Relaxed structures from a DFT study of S on Zn's site at the S core of the 30° Shockley partial in ZnS (F-43m)

They can include metastable forms and reference structures, such as a clean host or a free molecule. Learned potentials proposed many of the starting structures, and made any amorphous part.

The defect in the dipole's cell (S289Zn287, charge +3, net moment 1 μB), relaxed in r2SCAN:
576
Lattice="20.4859 -18.6917 0.9476 19.2474 18.6917 -1.1336 0 0 15.2456" pbc="T T T"
Zn 12.673 9.703 -0.458
Zn 25.888 9.739 -0.522
S 12.696 12.053 -0.457
S 25.885 12.058 -0.481
S 21.537 5.825 -0.361
Zn 17.11 6.589 -0.358
Zn 23.719 6.624 -0.42
S 17.099 8.924 -0.394
S 23.702 8.947 -0.438
Zn 19.299 9.707 -0.389
S 19.316 12.043 -0.369
Zn 14.915 12.807 -0.383
Zn 21.512 12.836 -0.396
Zn 21.595 3.499 -0.277
S 21.562 15.17 -0.327
Zn 17.185 15.937 -0.292
S 24.013 -0.399 -0.076
Zn 12.971 0.418 -0.08
Zn 19.571 0.382 -0.098
Zn 26.146 0.441 -0.105
S 22.005 -3.502 0.092
Zn 17.557 -2.732 0.091
Zn 24.2 -2.735 0.114
S 15.364 -3.511 0.169
S 28.753 -3.431 0.219
Zn 15.448 -5.845 0.253
Zn 28.74 -5.813 0.307
S 13.258 -6.637 0.387
Zn 10.987 -2.802 0.419
S 10.974 -0.536 0.443
Zn 8.829 -5.88 0.549
Zn 30.995 -2.771 0.544
S 8.818 -3.563 0.617
S 35.451 -3.54 0.634
Zn 4.506 -2.71 0.755
S 31.186 -0.396 0.817
S 37.791 -0.415 0.77
Zn 35.617 0.377 0.811
Zn 8.936 0.454 0.793
S 4.6 -0.377 0.903
Zn 2.427 0.419 0.942
S 35.757 2.705 0.989
Zn 4.818 3.541 1.105
Zn 31.471 3.594 1.118
S 9.286 2.738 1.204
S 31.448 5.892 1.184
Zn 29.256 0.626 1.322
Zn 7.094 6.665 1.255
S 29.253 2.872 1.351
Zn 11.542 3.424 1.437
S 11.55 5.785 1.406
Zn 27.012 6.674 1.359
S 27.006 8.983 1.372
Zn 24.798 12.853 1.436
S 24.841 5.853 1.483
Zn 13.761 6.566 1.494
Zn 20.423 6.603 1.544
S 13.774 8.913 1.454
S 20.406 8.933 1.516
Zn 15.983 9.688 1.507
Zn 22.597 9.726 1.474
S 16.01 12.031 1.522
S 22.608 12.057 1.502
Zn 18.216 12.815 1.539
S 16.095 2.704 1.603
S 22.717 2.716 1.636
Zn 18.292 3.487 1.635
Zn 24.873 3.536 1.558
S 18.229 5.817 1.553
S 18.27 15.154 1.607
Zn 20.473 15.958 1.587
S 20.703 -0.403 1.816
S 27.319 -0.379 1.826
Zn 16.286 0.384 1.822
Zn 22.877 0.393 1.808
S 14.101 -0.409 1.868
S 23.088 -15.942 2.038
S 18.676 -3.511 1.996
S 25.356 -3.478 2.037
Zn 20.868 -2.733 1.98
Zn 18.716 -15.181 2.065
S 18.772 -12.851 2.134
S 25.371 -12.813 2.127
Zn 20.976 -12.057 2.105
S 20.994 -9.721 2.123
Zn 23.197 -8.94 2.127
S 16.559 -6.623 2.148
S 23.19 -6.598 2.09
Zn 18.754 -5.844 2.089
Zn 25.392 -5.83 2.126
Zn 14.259 -2.73 2.078
Zn 27.567 -2.745 2.088
Zn 14.414 -12.052 2.217
S 27.615 -9.685 2.195
Zn 16.594 -8.953 2.17
S 29.852 -6.588 2.232
S 14.395 -9.735 2.254
Zn 29.836 -8.951 2.282
Zn 12.143 -5.882 2.305
S 12.101 -3.564 2.305
Zn 9.963 -8.96 2.392
S 9.947 -6.642 2.433
Zn 32.079 -5.871 2.392
S 32.119 -3.512 2.454
Zn 34.36 -2.769 2.543
Zn 7.782 -2.716 2.546
S 5.588 -3.509 2.644
S 7.873 -0.384 2.686
S 34.498 -0.423 2.71
Zn 32.363 0.423 2.745
Zn 38.887 0.39 2.688
S 1.334 -0.396 2.836
Zn 5.707 0.426 2.806
Zn 34.705 3.51 2.904
S 32.488 2.733 3.007
S 5.921 2.754 3.012
Zn 8.149 3.528 3.077
Zn 30.347 6.657 3.104
S 8.205 5.864 3.156
Zn 28.113 3.629 3.269
S 28.137 5.919 3.252
Zn 10.437 6.581 3.294
S 10.453 8.937 3.253
Zn 25.89 9.742 3.287
S 25.891 12.063 3.328
S 12.731 2.664 3.379
S 14.894 5.798 3.411
Zn 17.099 6.581 3.45
Zn 23.722 6.627 3.391
S 17.092 8.917 3.416
S 23.704 8.95 3.374
Zn 12.668 9.693 3.352
Zn 19.292 9.704 3.421
S 12.694 12.044 3.354
S 19.312 12.04 3.441
Zn 14.912 12.802 3.427
Zn 21.508 12.834 3.412
S 25.997 2.745 3.468
Zn 14.939 3.461 3.484
Zn 21.602 3.503 3.535
S 21.54 5.828 3.452
S 21.558 15.169 3.483
Zn 17.185 15.935 3.52
S 19.421 2.709 3.552
S 17.421 -0.408 3.724
S 24.01 -0.399 3.728
Zn 19.602 0.386 3.711
Zn 26.144 0.44 3.702
Zn 12.951 0.355 3.753
Zn 21.992 -15.163 3.945
S 22.002 -3.501 3.895
Zn 17.568 -2.736 3.896
Zn 24.197 -2.735 3.922
S 19.787 -15.968 3.968
S 22.063 -12.829 4.012
Zn 17.689 -12.067 4.046
Zn 24.269 -12.041 4.029
S 24.302 -9.699 4.04
Zn 19.891 -8.952 4.028
S 19.867 -6.616 3.994
S 26.522 -6.568 4.047
Zn 22.065 -5.84 3.987
S 15.383 -3.529 3.97
S 28.752 -3.431 4.032
S 15.485 -12.859 4.108
S 17.69 -9.737 4.067
Zn 26.508 -8.919 4.092
Zn 15.454 -5.858 4.055
Zn 28.738 -5.813 4.121
Zn 13.29 -8.982 4.167
S 13.269 -6.662 4.178
Zn 11.019 -2.76 4.228
S 11.08 -9.725 4.279
Zn 8.842 -5.882 4.351
S 8.845 -3.563 4.419
S 35.451 -3.544 4.446
Zn 30.995 -2.772 4.357
Zn 4.502 -2.719 4.559
S 11.055 -0.532 4.633
S 31.185 -0.398 4.63
S 37.796 -0.416 4.591
Zn 9.018 0.432 4.553
Zn 35.621 0.377 4.628
S 4.608 -0.382 4.7
Zn 2.428 0.414 4.743
S 35.756 2.707 4.803
Zn 4.812 3.538 4.91
Zn 31.469 3.589 4.93
S 9.277 2.726 4.986
S 31.445 5.887 4.997
Zn 29.253 0.622 5.133
Zn 7.098 6.644 5.051
S 29.251 2.868 5.162
Zn 11.536 3.404 5.218
S 11.549 5.765 5.218
Zn 27.012 6.668 5.169
S 27.006 8.978 5.181
Zn 24.794 12.841 5.241
S 24.842 5.851 5.293
Zn 13.759 6.557 5.301
S 13.771 8.905 5.265
S 20.401 8.933 5.326
Zn 15.979 9.684 5.318
Zn 22.593 9.723 5.283
S 16.008 12.027 5.333
S 22.604 12.055 5.312
Zn 18.214 12.813 5.35
S 16.099 2.695 5.412
S 22.721 2.716 5.449
Zn 18.295 3.488 5.444
Zn 24.877 3.536 5.37
S 18.225 5.816 5.363
Zn 20.42 6.602 5.354
S 18.272 15.153 5.419
Zn 20.475 15.957 5.398
S 20.723 -0.403 5.627
S 27.315 -0.38 5.636
Zn 16.354 0.377 5.635
Zn 22.892 0.394 5.619
S 14.202 -0.445 5.687
S 23.087 -15.947 5.847
S 18.689 -3.516 5.803
S 25.351 -3.476 5.848
Zn 20.879 -2.733 5.789
Zn 18.715 -15.181 5.883
S 18.767 -12.85 5.949
S 25.37 -12.82 5.935
Zn 20.971 -12.056 5.923
S 20.988 -9.72 5.938
Zn 23.191 -8.938 5.942
S 23.184 -6.596 5.903
Zn 18.76 -5.849 5.898
Zn 25.386 -5.827 5.94
Zn 14.311 -2.759 5.89
Zn 27.563 -2.745 5.899
Zn 14.415 -12.071 6.024
S 27.615 -9.704 6.002
Zn 16.597 -8.965 5.978
S 16.566 -6.636 5.952
S 29.85 -6.597 6.043
S 14.4 -9.757 6.055
Zn 29.834 -8.96 6.092
Zn 12.169 -5.941 6.098
S 12.155 -3.625 6.09
Zn 9.967 -8.982 6.198
S 9.96 -6.664 6.234
Zn 32.077 -5.876 6.203
S 32.117 -3.516 6.265
Zn 7.774 -2.753 6.322
Zn 34.359 -2.772 6.355
S 7.852 -0.408 6.426
S 5.582 -3.517 6.454
S 34.497 -0.425 6.522
Zn 38.907 0.388 6.505
Zn 5.691 0.435 6.598
Zn 32.363 0.422 6.557
S 1.364 -0.396 6.658
Zn 34.703 3.511 6.719
S 32.487 2.733 6.82
S 5.925 2.751 6.819
Zn 8.15 3.533 6.871
Zn 30.344 6.651 6.918
S 8.207 5.857 6.963
Zn 28.113 3.626 7.081
S 28.134 5.916 7.064
Zn 10.44 6.576 7.103
S 10.453 8.931 7.063
Zn 25.887 9.727 7.095
S 25.885 12.049 7.136
S 12.725 2.637 7.194
S 14.888 5.79 7.222
Zn 23.721 6.622 7.202
S 17.089 8.914 7.227
S 23.7 8.945 7.184
Zn 12.667 9.689 7.163
Zn 19.29 9.702 7.232
S 12.694 12.041 7.165
Zn 14.912 12.8 7.239
Zn 21.505 12.832 7.222
S 25.997 2.744 7.281
Zn 14.947 3.459 7.288
Zn 21.605 3.504 7.346
S 21.539 5.828 7.262
Zn 17.096 6.577 7.26
S 19.31 12.039 7.252
S 21.56 15.17 7.295
Zn 17.186 15.934 7.332
S 19.424 2.71 7.364
S 17.471 -0.416 7.543
S 24.011 -0.398 7.546
Zn 19.639 0.389 7.528
Zn 26.145 0.439 7.516
Zn 13.15 0.383 7.551
S 22.001 -3.499 7.711
Zn 17.604 -2.743 7.71
Zn 24.197 -2.734 7.736
S 19.797 -15.97 7.782
Zn 22.004 -15.168 7.763
S 22.066 -12.834 7.825
Zn 24.273 -12.046 7.842
Zn 19.886 -8.95 7.844
S 19.862 -6.614 7.811
Zn 22.061 -5.839 7.802
S 15.426 -3.559 7.78
S 28.75 -3.433 7.842
S 15.481 -12.858 7.927
Zn 17.685 -12.066 7.861
S 17.685 -9.735 7.885
S 24.302 -9.704 7.85
Zn 26.51 -8.928 7.899
S 26.521 -6.575 7.855
Zn 15.474 -5.889 7.867
Zn 28.735 -5.815 7.929
Zn 13.3 -9.031 7.973
S 13.295 -6.716 7.971
Zn 11.052 -3 7.99
S 11.077 -9.73 8.097
Zn 8.846 -5.947 8.148
S 8.847 -3.612 8.199
Zn 30.992 -2.773 8.167
Zn 8.893 0.489 8.231
S 35.452 -3.546 8.257
Zn 4.503 -2.728 8.37
S 11.031 -0.605 8.37
S 31.184 -0.398 8.441
S 37.799 -0.417 8.399
Zn 35.623 0.377 8.437
S 4.682 -0.386 8.544
Zn 2.467 0.406 8.569
S 35.759 2.706 8.615
Zn 4.84 3.536 8.737
Zn 31.469 3.59 8.742
S 9.27 2.698 8.79
S 31.445 5.888 8.811
Zn 29.253 0.623 8.946
Zn 7.107 6.637 8.869
S 29.251 2.869 8.976
Zn 11.544 3.404 9.04
S 11.543 5.757 9.029
Zn 27.011 6.666 8.982
S 27.001 8.976 8.994
S 24.84 5.851 9.106
Zn 13.756 6.555 9.114
S 13.77 8.902 9.077
S 20.398 8.929 9.137
Zn 15.979 9.682 9.13
Zn 22.59 9.713 9.096
S 16.009 12.026 9.145
S 22.592 12.044 9.122
Zn 24.78 12.809 9.053
S 16.094 2.697 9.226
Zn 24.876 3.535 9.183
S 18.224 5.815 9.172
Zn 20.42 6.6 9.165
Zn 18.215 12.812 9.163
S 18.274 15.152 9.231
Zn 20.477 15.956 9.214
S 22.72 2.716 9.262
Zn 18.297 3.489 9.254
S 27.316 -0.381 9.45
Zn 16.412 0.391 9.434
Zn 22.893 0.395 9.441
S 14.251 -0.464 9.46
S 20.723 -0.401 9.46
S 18.693 -3.515 9.633
Zn 20.883 -2.732 9.61
S 23.113 -15.954 9.663
Zn 18.717 -15.181 9.693
S 25.378 -12.824 9.747
Zn 20.972 -12.057 9.733
S 20.988 -9.72 9.749
S 23.184 -6.597 9.714
Zn 18.76 -5.849 9.719
Zn 25.387 -5.83 9.75
S 25.351 -3.478 9.66
Zn 14.373 -2.8 9.691
Zn 27.563 -2.746 9.71
S 18.768 -12.85 9.76
Zn 14.413 -12.064 9.846
S 27.618 -9.708 9.809
Zn 16.593 -8.964 9.798
Zn 23.192 -8.939 9.752
S 16.564 -6.634 9.783
S 12.224 -3.734 9.844
S 14.394 -9.748 9.889
Zn 29.834 -8.958 9.9
S 29.85 -6.595 9.851
Zn 12.193 -6.06 9.89
Zn 9.96 -8.984 10.018
Zn 32.077 -5.875 10.012
S 9.95 -6.659 10.063
S 32.117 -3.515 10.075
Zn 7.771 -2.952 10.138
S 7.866 -0.546 10.149
Zn 34.358 -2.771 10.164
S 5.559 -3.546 10.267
S 34.496 -0.425 10.329
Zn 38.909 0.388 10.31
Zn 32.362 0.423 10.367
S 11.04 -0.791 10.538
S 1.366 -0.397 10.463
Zn 5.635 0.493 10.498
Zn 34.703 3.513 10.53
S 32.487 2.734 10.632
S 5.977 2.761 10.645
Zn 30.345 6.657 10.732
Zn 8.247 3.499 10.803
S 8.218 5.851 10.769
Zn 28.113 3.63 10.894
S 28.135 5.919 10.877
Zn 10.44 6.588 10.922
S 10.456 8.943 10.87
Zn 25.889 9.731 10.913
S 12.706 2.675 11.023
S 14.895 5.802 11.032
Zn 23.72 6.623 11.015
S 17.094 8.917 11.039
S 23.701 8.947 10.996
Zn 12.67 9.697 10.974
Zn 19.294 9.703 11.045
S 12.695 12.047 10.975
S 25.882 12.056 10.952
Zn 14.914 12.804 11.05
Zn 21.508 12.832 11.041
S 25.997 2.745 11.093
Zn 14.944 3.476 11.107
S 21.538 5.827 11.074
Zn 17.104 6.581 11.072
S 19.313 12.04 11.065
S 21.564 15.168 11.108
Zn 17.186 15.935 11.142
S 19.418 2.709 11.175
Zn 21.6 3.502 11.158
S 9.444 0.196 11.327
Zn 26.147 0.44 11.33
Zn 13.205 0.454 11.286
S 17.429 -0.409 11.381
S 24.013 -0.398 11.363
Zn 19.611 0.387 11.354
S 22.004 -3.501 11.529
Zn 17.597 -2.737 11.534
Zn 24.2 -2.735 11.55
S 19.801 -15.97 11.59
Zn 22.009 -15.169 11.57
S 22.07 -12.835 11.633
S 19.865 -6.615 11.627
Zn 22.064 -5.84 11.615
S 15.41 -3.539 11.623
S 15.482 -12.856 11.742
Zn 17.686 -12.065 11.673
Zn 24.277 -12.046 11.653
S 17.686 -9.734 11.701
S 24.305 -9.705 11.659
Zn 19.888 -8.951 11.656
Zn 26.513 -8.928 11.707
S 26.523 -6.574 11.665
Zn 15.463 -5.876 11.693
Zn 28.737 -5.815 11.74
S 28.751 -3.433 11.653
Zn 11.035 -3.242 11.722
Zn 13.293 -8.998 11.81
S 13.274 -6.676 11.833
S 11.078 -9.723 11.911
Zn 8.827 -5.906 11.992
Zn 30.993 -2.772 11.977
S 8.821 -3.554 12.073
S 35.452 -3.543 12.067
Zn 4.508 -2.724 12.207
S 37.796 -0.416 12.203
Zn 35.621 0.378 12.245
S 31.184 -0.397 12.251
S 4.647 -0.39 12.368
Zn 2.452 0.411 12.384
S 35.759 2.706 12.424
Zn 4.843 3.532 12.56
Zn 31.47 3.594 12.553
S 31.446 5.892 12.623
S 9.331 2.844 12.723
Zn 7.116 6.64 12.673
Zn 29.255 0.626 12.758
S 29.252 2.872 12.787
S 11.581 5.835 12.841
Zn 27.012 6.673 12.794
S 27.007 8.984 12.807
Zn 11.522 3.486 12.907
S 24.842 5.853 12.917
Zn 13.786 6.592 12.932
S 13.785 8.933 12.888
S 20.404 8.932 12.949
Zn 15.993 9.698 12.943
Zn 22.595 9.725 12.909
S 22.609 12.056 12.936
Zn 24.799 12.852 12.876
S 16.081 2.699 13.034
Zn 24.874 3.537 12.994
S 18.224 5.813 12.985
Zn 20.419 6.601 12.978
S 16.014 12.038 12.956
Zn 18.22 12.818 12.975
S 18.273 15.156 13.041
Zn 20.477 15.957 13.026
S 22.718 2.716 13.072
Zn 18.286 3.483 13.066
Zn 16.267 0.379 13.244
S 14.046 -0.421 13.257
S 20.713 -0.403 13.271
S 27.319 -0.379 13.262
Zn 22.885 0.394 13.252
S 18.686 -3.512 13.45
Zn 20.878 -2.733 13.424
S 23.11 -15.95 13.469
Zn 18.718 -15.181 13.501
Zn 20.975 -12.057 13.541
S 23.188 -6.598 13.525
Zn 18.758 -5.846 13.531
S 25.355 -3.478 13.473
Zn 14.28 -2.754 13.496
Zn 27.566 -2.745 13.522
S 18.771 -12.85 13.57
S 25.384 -12.822 13.554
S 20.993 -9.721 13.558
S 27.621 -9.703 13.618
Zn 16.594 -8.956 13.613
Zn 23.196 -8.94 13.562
S 16.561 -6.626 13.599
Zn 25.391 -5.83 13.56
Zn 14.413 -12.056 13.659
S 14.396 -9.739 13.706
Zn 29.837 -8.954 13.712
S 29.852 -6.591 13.663
Zn 12.156 -5.902 13.741
S 12.103 -3.555 13.706
Zn 9.964 -8.963 13.829
Zn 32.079 -5.872 13.824
S 9.951 -6.64 13.875
S 32.118 -3.513 13.886
Zn 34.359 -2.77 13.975
S 5.599 -3.511 14.083
Zn 7.752 -2.597 14.053
S 34.496 -0.424 14.139
S 7.911 -0.325 14.101
Zn 38.895 0.39 14.118
Zn 32.362 0.424 14.177
S 1.346 -0.396 14.269
Zn 5.773 0.422 14.309
Zn 34.704 3.513 14.339
S 32.488 2.734 14.441
S 5.942 2.766 14.465
Zn 8.176 3.574 14.542
Zn 30.346 6.666 14.542
S 8.206 5.909 14.61
Zn 28.113 3.633 14.705
S 28.137 5.923 14.688
Zn 10.442 6.602 14.73
S 10.457 8.957 14.687
S 12.743 2.707 14.823
S 14.906 5.815 14.848
S 25.998 2.747 14.904
Zn 14.951 3.484 14.927
S 19.412 2.707 14.984
S 17.379 -0.404 15.161
S 19.796 -15.969 15.399
Zn 22.004 -15.166 15.376
S 22.072 -12.832 15.441
S 19.868 -6.616 15.436
Zn 22.066 -5.84 15.425
S 15.485 -12.856 15.55
Zn 17.689 -12.065 15.482
Zn 24.281 -12.045 15.459
S 17.691 -9.735 15.509
S 24.307 -9.703 15.469
Zn 19.892 -8.951 15.465
Zn 26.515 -8.926 15.517
S 26.526 -6.573 15.476
Zn 13.285 -8.962 15.612
S 11.078 -9.714 15.72
